Formula & Space group & System & Method & Compression modulus [GPa] \\
\hline
Ti5Co2 & C2/c & - & GGA-PBEsol & 113 \\
W6AgSe8 & R-3, No. 148 & on the lattice of Cr6AgSe8 & r²SCAN & 140 \\
CuInSbS4 & Imma, No. 74 & - & r²SCAN & 76 \\
Nb2ZrTaW4Si4 & Amm2, No. 38 & - & PET-MAD-S 1.6 (machine-learned potential) & 207 \\